Calculated properties

Li2 Sb1 Sc1 (P4/mmm) | DFT (PBEsol) | bulk modulus: 46 GPa